When atokite (SnPd3) (+1% strain along the [111] axis, no transverse cell relaxation) is calculated with PBEsol (remark: without LO-TO splitting), the highest optical phonon frequency at Γ is 204 cm^-1. When GaLaSrO4 (I4mm) is calculated with r2SCAN, the atomic volume is 13 Å3/atom.